r²SCAN predicts that a Pb_Ti center in tausonite (O₃SrTi) (remark: this charge state isn't settled) has a distance from the Pb atom to its nearest neighbour, O (charge +1) of 2.08 Å and a displacement of the Pb atom from the lattice site (charge +1) of 0.01 Å.